Calculated properties

Q: What does PBE+D3(BJ) give for ordered NbSe₀.₅Te₁.₅ (P3m1, No. 156)?
A: The density of states within about 0.2 eV of the Fermi level is 1.041 states/eV per atom.

Q: What does PET-MAD-S 1.6 (machine-learned potential) give for ordered In₀.₂₅Sc₀.₇₅N (P6̄m2, No. 187)?
A: The volume is 13.7 Å³/atom.

Q: What does PBE give for NiSi₄Ti₃ (Pm, No. 6) ((001) in-plane biaxial strain of -1%)?
A: The volume is 14.2 Å³/atom.

Task: estimate the PBE result for CoFe₂Pd (P4/mmm, No. 123) (under uniaxial strain of +1.6% in the [100] direction).
Answer: volume 12.8 Å³/atom